First-principles data

* amorphous Si0.64Mg0.36O1.193N0.298: r2SCAN (remark: a learned potential made the glass) static dielectric constant 6.99